DFT results

crystal; symmetry; functional; theoretical direct gap E_g^dir [eV]; measured
RbAuS3; C2/m; HSE06; 2.40; -
MoO₅P; P4/n, #85; r2SCAN+U; 2.38; -
TiBaLi₂O₄; Ama2, #40; HSE06; 6.14; -
antimony sulfochloride (SbSCl); Pm, #6; HSE06; 2.70; -
SnAs₂S₅; C2, #5; PBE; 1.77; -
Sn₂IrRhTa₂; F4̄3m, #216; HSE06; 1.63; -
CaCdB2O5; Pc; HSE06; 4.94; -
AgAsSe₂; R3̄m, #166; HSE06; 1.25; AgAsSe2 (rocksalt (B1), Fm-3m): band gap 0.9 eV